{"formula": "a-InGaZnO (In:Ga:Zn = 1:4:1)", "case": "O atom (bonded to 3 Ga and 1 Zn at 1.88 to 2.15 Å), undefected host, quenched structure no. 8", "xc": "r2SCAN with semicore states", "remark": "such values missed their lab check; a learned potential made the glass", "¹⁷O C_Q [MHz]": -3.84}
{"formula": "a-InGaZnO (In:Ga:Zn = 1:3:6)", "case": "O atom (bonded to 4 Zn at 1.93 to 2.04 Å) (the higher in coupling of 2 such), undefected host, quenched structure no. 6", "xc": "LAK on r2SCAN geometries", "remark": "such values missed their lab check; a learned potential made the glass", "¹⁷O C_Q [MHz]": 1.90}